Computed values

crystal  symmetry  case  functional  remark  result
hexagonal ordered Zr0.5Ti0.5Te  P-6m2  -  r2SCAN+rVV10  -  heat of formation -0.90 eV per atom
trigonal CsHf6Zr3N12  P-31m  -  r2SCAN  -  shear elastic modulus 29 GPa; Young's modulus (Y) 77 GPa
triclinic Zn7Ge(SH)8Cl8  P1  (011) slab  r2SCAN  perhaps lowered by a distortion  surface formation energy 0.23 J/m²
tetragonal Cu2O  I4/mmm  -  r2SCAN  -  total magnetic moment per atom 0.00 μ_B/atom
triclinic Lu6Mg3O2N2Se6F2  P-1  (-212) slab  r2SCAN+rVV10  -  surface formation energy 0.81 J/m²
orthorhombic Ti3Sn12OsO32  Fmmm  -  r2SCANh  -  V/N 11.6 Å3/atom
rhombohedral GdHg8Zn7PSe8S7  R3m  -  r2SCAN+rVV10  the magnetic order is undecided  total magnetic moment per atom 0.22 μ_B/atom
monoclinic PrN2  C2/c  -  r2SCAN  -  ρ_calc 6.47 g cm⁻³; decomposition energy ΔE_d (compound minus competing phases) 137 meV/atom; total DOS at the Fermi energy 0.45 per eV per atom
monoclinic RbHgI3  P2_1/c  -  r2SCAN+rVV10  -  total magnetic moment per atom 0.00 μ_B/atom
monoclinic CaLaAlHfO6  Pc  -  HSE06  -  calculated bandgap 6.44 eV
trigonal Mg3Te2I2  P-3m1  -  HSE06  -  calculated bandgap 2.48 eV
tetragonal Mg3Rh4Hg2H  I4/mmm  face: (0 0 1)  r2SCAN  -  area-averaged γ of the equilibrium crystal shape (ECS) 0.74 J/m²; fractional area of the dominant set of symmetry-equivalent faces on the Wulff polyhedron 61 %; Wulff shape flatness 3.08; degree of elongation of the equilibrium particle shape 1; Wulff crystal sphericity 0.74; formation energy ΔE_f for a 5 nm crystallite -0.184 eV per atom
orthorhombic FeSiN2  Pna2_1  -  r2SCAN  -  shear elastic modulus 96 GPa; Young's modulus (Y) 249 GPa
monoclinic ScTiNiSi2  C2/m  (31-1) slab, no spin  r2SCAN  -  surface formation energy 1.82 J/m²
Ba2LaAg5Se6  C2/m  -  r2SCAN+rVV10  -  shear elastic modulus 21 GPa; Young's modulus (Y) 55 GPa
tetragonal Li10BaLa4Al4SiO20  I-42m  (001) slab  r2SCAN  -  surface formation energy 0.93 J/m²
TaNi4IrAuTe2  C2/m  (100) surface  r2SCAN  -  r2SCAN molecular adsorption energy of H2O -0.25 eV
tetragonal Cu15Sb4BTe20  I-4  -  r2SCAN  -  total magnetic moment per atom 0.00 μ_B/atom
MnFe2Sb2(PO4)5(SO4)  P1  -  r2SCAN+U  -  shear elastic modulus 40 GPa; Young's modulus (Y) 100 GPa
HfGe3O8  P2/c  -  r2SCAN  -  V/N 9.7 Å3/atom
triclinic Lu2HfS5  P-1  -  r2SCAN+D4  -  total magnetic moment per atom 0.00 μ_B/atom
rock-salt MnN  Fm-3m  (110) surface  r2SCAN  on (110), O next to Mn, H to Mn and N  dissociation barrier of adsorbed H2O (r2SCAN) 0.14 eV; r2SCAN saddle-point energy for H2O dissociation -0.54 eV
monoclinic CdZn2Sn3N6  C2  -  HSE06  -  calculated lowest direct bandgap 1.00 eV; calculated energy gap including spin-orbit interaction 1.00 eV
TiW2Si3O14  C2  -  r2SCAN  -  ρ_calc 3.86 g cm⁻³; decomposition energy ΔE_d (compound minus competing phases) 71 meV/atom; crystal binding energy relative to isolated atoms 6.43 eV per atom